Simulation summary

monoclinic CuSbBr4 (P2/m) was studied in LDA, where its lattice constant a equals 6.197 angstrom, its lattice constant b equals 3.854 angstrom, its cell parameter along the c axis equals 6.598 angstrom, its crystal density equals 5.328 g/cm3, its mean distance to the closest neighbouring atom equals 2.612 angstrom and its lattice angle β of the conventional cell equals 93.19 deg.
Eu2SeTe (R-3m) (+1.6% biaxial strain in the (0001) plane) was studied in PBE, where its lattice constant a equals 4.522 angstrom, its cell parameter along the c axis equals 21.63 angstrom, its crystal density equals 6.641 g/cm3, its mean distance to the closest neighbouring atom equals 3.139 angstrom, its shortest Te nearest-neighbour distance equals 3.244 angstrom and its maximum distance from Te to its first-shell neighbors equals 3.244 angstrom.
Within PBEsol, trigonal Mo3O (P-31c) (at a pressure of 4.5 GPa) is found to have a lattice constant a of 4.939 angstrom, a cell parameter along the c axis of 9.746 angstrom, a crystal density of 9.801 g/cm3, a mean distance to the closest neighbouring atom of 2.144 angstrom, a shortest O nearest-neighbour distance of 2.139 angstrom and a maximum distance from O to its first-shell neighbors of 2.175 angstrom.
Within PBE, tetragonal Ga8NiSc2 (P4/mmm) is found to have a lattice constant a of 4.157 angstrom and a cell parameter along the c axis of 10.75 angstrom.
PbSc2B2O7 (R32) (-2% uniaxial strain along [0001]) was studied in r2SCAN, where its lattice constant a equals 5.209 angstrom, its cell parameter along the c axis equals 25.63 angstrom, its crystal density equals 3.563 g/cm3, its mean distance to the closest neighbouring atom equals 1.605 angstrom, its shortest Pb nearest-neighbour distance equals 2.585 angstrom and its maximum distance from Pb to its first-shell neighbors equals 2.585 angstrom.
Within PBEsol, CoNiGeSi (Pmc21) (-1.5% uniaxial strain along [010]) is found to have a lattice constant a of 3.271 angstrom, a lattice constant b of 5.734 angstrom, a cell parameter along the c axis of 5.208 angstrom, a crystal density of 7.423 g/cm3, a mean distance to the closest neighbouring atom of 2.280 angstrom and a shortest Ni nearest-neighbour distance of 2.266 angstrom.
Within PBEsol, trigonal ZnMg2O3 (P-3m1) (biaxial ε∥ = -0.5%, (11-20) plane) is found to have a lattice constant a of 2.988 angstrom, a cell parameter along the c axis of 7.271 angstrom, a crystal density of 4.766 g/cm3, a mean distance to the closest neighbouring atom of 2.096 angstrom, a shortest Mg nearest-neighbour distance of 2.087 angstrom and a maximum distance from Mg to its first-shell neighbors of 2.111 angstrom.
Within PBE+U, orthorhombic ZnRhGd (Pnma) is found to have a lattice constant a of 7.020 angstrom, a lattice constant b of 4.109 angstrom and a cell parameter along the c axis of 8.137 angstrom.
Within PBE+D3(BJ), AlB3N3P (P3m1) is found to have a lattice constant a of 2.862 angstrom, a cell parameter along the c axis of 12.33 angstrom, a crystal density of 2.514 g/cm3 and a mean distance to the closest neighbouring atom of 1.675 angstrom.
rhombohedral TlGeI3 (R3m) was studied in r2SCAN, where its lattice constant a equals 8.244 angstrom, its cell parameter along the c axis equals 11.11 angstrom, its crystal density equals 5.013 g/cm3 and its mean distance to the closest neighbouring atom equals 2.891 angstrom.
Within PBE, NdFe6Ga6 (Immm) is found to have a lattice constant a of 5.050 angstrom, a lattice constant b of 8.594 angstrom and a cell parameter along the c axis of 8.711 angstrom.
Within PBEsol, trigonal MoHfN (P3m1) is found to have a lattice constant a of 3.126 angstrom, a cell parameter along the c axis of 4.760 angstrom, a crystal density of 11.89 g/cm3 and a mean distance to the closest neighbouring atom of 2.143 angstrom.